r2SCAN+rVV10 gives C<sub>48</sub>H<sub>27</sub>B<sub>25</sub> glass (mass density 2.213 g cm⁻³) (remark: a learned potential made the glass; the glass is under strong stress; this method failed its lab check; its conductivities tend to be low) a k<sub>AF</sub> (T = 600 K) of 2.01 W/(m·K).

r2SCAN+rVV10 predicts that C<sub>60</sub>B<sub>30</sub>H<sub>10</sub> glass (mass density 1.807 g cm⁻³) (remark: a learned potential made the glass; this method failed its lab check; its conductivities tend to be low) has a k<sub>AF</sub> (T = 100 K) of 0.393 W/(m·K), a k<sub>AF</sub> (T = 150 K) of 0.673 W/(m·K), a k<sub>AF</sub> (T = 200 K) of 0.940 W/(m·K), a k<sub>AF</sub> (T = 250 K) of 1.17 W/(m·K), a k<sub>AF</sub> (T = 400 K) of 1.64 W/(m·K) and a k<sub>AF</sub> (T = 500 K) of 1.82 W/(m·K).

r2SCAN+rVV10 predicts that amorphous C58B42 at 1.859 g/cm³ (remark: a learned potential made the glass; this method failed its lab check; its conductivities tend to be low) has a k<sub>AF</sub> (T = 600 K) of 2.22 W/(m·K).

r2SCAN+rVV10 predicts that In<sub>19</sub>Sn<sub>11</sub>Se<sub>70</sub> glass (remark: a learned potential made the glass; this method failed its lab check; its conductivities tend to be low) has a k<sub>AF</sub> (T = 600 K) of 0.177 W/(m·K).

r2SCAN+rVV10 predicts that 72.4Ta<sub>2</sub>O<sub>5</sub>–27.6SiO<sub>2</sub> glass (mol%) (remark: a learned potential made the glass; this method failed its lab check; its conductivities tend to be low) has a k<sub>AF</sub> (T = 600 K) of 0.738 W/(m·K).

r2SCAN+rVV10 gives amorphous Si43C36H21 at 2.448 g/cm³ (remark: a learned potential made the glass; this method failed its lab check; its conductivities tend to be low) a k<sub>AF</sub> (T = 100 K) of 0.405 W/(m·K), a k<sub>AF</sub> (T = 150 K) of 0.631 W/(m·K), a k<sub>AF</sub> (T = 200 K) of 0.794 W/(m·K), a k<sub>AF</sub> (T = 250 K) of 0.912 W/(m·K), a k<sub>AF</sub> (T = 400 K) of 1.11 W/(m·K) and a k<sub>AF</sub> (T = 500 K) of 1.17 W/(m·K).

r2SCAN+rVV10 gives 72.2SiO<sub>2</sub>–16.7GeO<sub>2</sub>–6.1B<sub>2</sub>O<sub>3</sub>–5La<sub>2</sub>O<sub>3</sub> glass (mol%) (remark: a learned potential made the glass; this method failed its lab check; its conductivities tend to be low) a k<sub>AF</sub> (T = 100 K) of 0.376 W/(m·K), a k<sub>AF</sub> (T = 150 K) of 0.492 W/(m·K), a k<sub>AF</sub> (T = 200 K) of 0.570 W/(m·K), a k<sub>AF</sub> (T = 250 K) of 0.626 W/(m·K), a k<sub>AF</sub> (T = 400 K) of 0.728 W/(m·K) and a k<sub>AF</sub> (T = 500 K) of 0.766 W/(m·K).

r2SCAN+rVV10 gives 54.4SiO<sub>2</sub>–18.3Al<sub>2</sub>O<sub>3</sub>–27.2MgO glass (mol%) (remark: a learned potential made the glass; this method failed its lab check; its conductivities tend to be low) a k<sub>AF</sub> (T = 600 K) of 1.27 W/(m·K).